{"formula": "adsorbed CN on the (110) surface of tungsten", "case": "periodic surface cell of 1.14 square nanometres", "xc": "optB88-vdW//rev-vdW-DF2", "mean formation energy per adsorbate (0.9 per nm², against CH4(g), NH3(g) and H2(g)) [eV]": 0.31, "mean formation energy per adsorbate (1.8 per nm², against CH4(g), NH3(g) and H2(g)) [eV]": 0.24, "mean formation energy per adsorbate (2.6 per nm², against CH4(g), NH3(g) and H2(g)) [eV]": 0.29, "mean formation energy per adsorbate (3.5 per nm², against CH4(g), NH3(g) and H2(g)) [eV]": 0.30, "mean formation energy per adsorbate (4.4 per nm², against CH4(g), NH3(g) and H2(g)) [eV]": 0.44, "mean formation energy per adsorbate (5.3 per nm², against CH4(g), NH3(g) and H2(g)) [eV]": 0.54}
{"formula": "clean Mo(110) surface", "case": "octylphosphonic acid adsorbed, 1.54 nm² periodic slab model", "xc": "optB88-vdW//r2SCAN+rVV10", "remark": "not checked against measurements; crowded by its periodic images", "molecular adsorption energy (negative if bound) [eV]": -2.28}
{"formula": "threefold-coordinated (sp²) amorphous BN", "case": "one Xe atom, in a ring of 8 B and 8 N atoms at the bottleneck of a single cell, with a closest contact of 2.63 Å (Xe–B), centered 2.44 Å from the nearest atom in the unperturbed amorphous structure", "xc": "transition-state theory on r2SCAN+rVV10", "remark": "not checked against measurements; the glass is a bond-switching model; uncertain by an order of magnitude or more; a real film may be far more permeable", "log10 of the permeability in mol/(m s Pa) (that cell's, dilute gas, 25 °C)": -72.5, "log10 of the permeability in mol/(m s Pa) (that cell's, dilute gas, 200 °C)": -51.2, "log10 of the permeability in mol/(m s Pa) (that cell's, dilute gas, 400 °C)": -40.3}
{"formula": "amorphous Si3N4 with 4.3 NH2 and 4.3 NH per nm²", "case": "etch step (*N)3SiF + HF(g) → (*N)2SiF2 + *NH (HF breaking the Si-N back bond), at the Si that starts bonded to F at 1.61, N at 1.74, N at 1.74 and N at 1.75 Å, whose 1.75 Å bond breaks, 1.16 nm² cell", "xc": "HSE06-D3(BJ)//r2SCAN+rVV10", "remark": "r2SCAN+rVV10 missed its lab check on barriers; its edge-sharing tetrahedra may be unusually reactive; one patch of a glass that a learned potential made; one site of one small amorphous model; the surface is metastable, as it has a lower form", "activation barrier (from the adsorbed state) [eV]": 1.93, "transition-state energy (relative to the separated reactants) [eV]": 1.32, "reverse barrier [eV]": 0.72}
{"formula": "α-cristobalite SiO2(101) with 4.9 Q³ silanols/nm²", "case": "C atom (in C12H14Hf; bonded to H, 2 C and Hf; one of 8 alike) of the adsorbed product of the step O-Hf(MeCp)2(OMe)* + H → O-Hf(MeCp)2* + MeOH (earlier: Hf(MeCp)2Me(OMe) binds at O-H and loses Me as CH4), adsorbate coverage of 0.61 per nm²", "xc": "PBEsol ΔSCF on r2SCAN+rVV10 geometries", "remark": "not checked against measurements; the product may have lower forms", "core-level C 1s binding-energy shift (relative to C bonded to H, 2 C and Hf in gaseous Hf(MeCp)2Me(OMe), 1.42, 1.42 and 2.50 Å from its heavy neighbours) [eV]": -0.17}
{"formula": "MoO(NH2)Cl2* → MoOCl2* + NH2* on the Mo/N-terminated β-Mo2N(001) surface", "xc": "harmonic transition-state theory on rev-vdW-DF2", "remark": "this method missed its lab check on barriers", "log10 of the forward rate constant in s⁻¹ (200 °C)": 0.1, "log10 of the forward rate constant in s⁻¹ (300 °C)": 2.4, "log10 of the forward rate constant in s⁻¹ (400 °C)": 4.0, "log10 of the backward rate constant in s⁻¹ (300 °C, per site at unit coverages)": 8.9}
{"formula": "M-phase (P21/c) HfO2 (-101) film with 4 layers of metal ions and vacuum on both sides", "case": "bare surfaces", "xc": "r2SCAN+rVV10", "remark": "not checked against measurements; the film left that phase as it relaxed, and what it became depends on the search", "excess stress per face along the cell's 5.18 Å edge (positive if tensile) [N/m]": -2.88, "excess stress per face perpendicular to the cell's 5.18 Å edge (positive if tensile) [N/m]": 1.52, "magnitude of the shear excess stress per face along the cell's 5.18 Å edge [N/m]": 0.01}
{"formula": "elementary step SiH3OC(CH3)(CHC(CH3)(O))* → acac* + SiH3* over the Co/Si-terminated CoSi(100) slab", "case": "acac: acetylacetonate", "xc": "harmonic transition-state theory on rev-vdW-DF2", "remark": "this method missed its lab check on barriers; a lower, chelated state may have been missed; it probably has a faster way to split", "log10 of the forward rate constant in s⁻¹ (200 °C)": 1.2, "log10 of the forward rate constant in s⁻¹ (300 °C)": 3.2, "log10 of the forward rate constant in s⁻¹ (400 °C)": 4.6}
{"formula": "bare a-InGaZnO4 surface", "case": "O atom (in HO2; bonded to O, and to Zn of the surface; accepting an H bond from O) of reacted H2O2 (split into HO2 (on Zn) and H (on O)), adsorbate coverage of 0.86 per nm²", "xc": "r2SCAN on r2SCAN+rVV10 geometries", "remark": "one small patch, and a learned potential made the glass; other products may be lower; less sure, as electrons probably drifted into a level that the hole pulls down", "Bader charge of O (with the core hole, counting its charge) [e]": -0.32, "adsorbate's gain of Bader electrons with the core hole (which overstates the charge transfer)": 0.44}
{"formula": "aqueous [NbO(O2)(OH)(H2O)3]", "case": "pentagonal bipyramidal, singlet, ligand bound by 2 O; ligand, in any protonation state: peroxide", "xc": "ωB97M-V/SMD//B3LYP-D4 with 12 explicit outer waters", "total intrinsic atomic orbital charge on the outer waters [e]": 0.12}
{"formula": "low-k organosilicate glass (SiCOH) with a 2:3 CH3:Si ratio (Si27C18O45H54 supercell)", "case": "reaction Si-CH3 + H2 → Si-H + CH4 of one molecule with one Si-CH3 bond, product state for one representative 1.83 Å Si–C bond, attacked Si initially coordinated by 3 O and 1 C, leaving C by 3 H and 1 Si at 109°, 111° and 112° to that bond", "xc": "r2SCAN+rVV10", "remark": "the glass is a bond-switching model", "distance from the attacked Si to the molecule's attacking H [Å]": 1.47}
{"formula": "fluorinated monoclinic ZrO2(-111), with 18.0 F per nm²", "case": "etch step HBr(g) → Br (on 1 Zr) + H (on 1 O) (HBr splitting its H-Br bond, starting over Zr and O), lateral cell size: 1.33 nm²", "xc": "r2SCAN+rVV10", "remark": "the surface is metastable, as it has a lower form; so low a frequency is only rough", "lower bound on the transition state's imaginary frequency [cm-1]": 43}
{"formula": "hcp Ru (10-13)[1-210] symmetrical tilt grain boundary containing Ta", "case": "substitutional solute on the Ru site, 1.5 atoms nm⁻²", "xc": "PBEsol + Landauer transport", "remark": "the same calculation in r2SCAN missed its lab check on pure metals' clean boundaries; may not be converged", "specific resistance added to the clean boundary's [fΩ m²]": 0.063, "specific resistance [fΩ m²]": 0.383, "mean electron reflection probability [%]": 40.2, "Landauer conductance per area [×10¹⁵ S/m²]": 1.049}
{"formula": "gaseous WCl5(OMe2)", "case": "name: pentachloro(dimethyl ether)tungsten", "xc": "ωB97M-V//ωB97X-D3(BJ)", "W 5d share of the orbital emptied by vertical ionization [%]": 62, "Cl 3p share of the orbital emptied by vertical ionization [%]": 34, "root-mean-square radius of the orbital emptied by vertical ionization [Å]": 1.8}
{"formula": "surface-bound C2 on silicon-terminated Mo5Si3(110)", "xc": "rev-vdW-DF2", "shortest bond from adsorbate C to surface Si [Å]": 1.88, "shortest bond from adsorbate C to surface Mo [Å]": 2.12, "C-C bond length within the adsorbate [Å]": 1.34}
{"formula": "indium gallium oxide (amorphous, 2 In per 1 Ga)", "case": "In atom (neighbours O at 2.07, 2.10, 2.18, 2.24 and 2.26 Å; nearest metal Ga at 3.08 Å; 3.68 Å from the defect) at interstitial H (charge +1; as a hydroxyl; nearest metals Ga at 2.3 Å, Ga at 2.5 Å, In at 2.7 Å, In at 3.1 Å and In at 3.3 Å)", "xc": "HSE06 ΔSCF on r2SCAN geometries", "remark": "not checked against measurements; a learned potential made the glass; includes a lasting rearrangement of the glass; without the cell's charged background, about 0.2 eV higher per unit of positive charge", "core-level In 3d binding-energy shift (relative to its element's mean in the defect-free film) [eV]": 0.49}